Simulation summary

VASP (PBEsol with hybrid band edges) run on Cd-doped InAs (10^20 cm⁻³) grown at 900 °C with an anion share of 1 finished: decimal logarithm of the hole number density per cubic centimetre = 19.60, log₁₀ of the solubility C_sol in cm⁻³ = 20.14, dopant chemical potential relative to saturation = -0.0287 eV
r2SCAN+rVV10 run on cubic PbF₂ (110) finished: surface formation energy = 0.4 J/m^2
r2SCAN meta-GGA run on Ca₂H₃Br (space group P6₃/mmc) finished: calculated lowest direct bandgap = 2.48 eV
r2SCAN meta-GGA run on Y2CdO4 (space group Fd-3m) finished: ρ = 5.44 g/cm³, decomposition energy ΔEd (compound minus competing phases) = 82 meV atom⁻¹, E_coh = 6.00 eV per atom
DFT (PBE) run on B2 ScRu (211) (space group Pm3̄m) finished: surface formation energy = 2.0 J/m^2
r2SCAN+rVV10 run on BaPb₃ (111) (space group Pm3̄m) finished: work function φ = 3.0 eV
HSE (33% exact exchange) defect energies in mass action run on Mg-doped GaP (10^16.8 cm⁻³) grown at 850 °C with an anion share of 0.8 finished: decimal logarithm of the hole number density per cubic centimetre = 16.78, dopant chemical potential relative to saturation = -0.562 eV
r2SCAN+rVV10 run on WSe3Cl (space group P-1) finished: mean atomic volume = 23 Å3/atom
r2SCAN+rVV10 run on YFeRhSi2 (space group I-4m2), (001) surface, no spin finished: surface formation energy = 2.0 J/m^2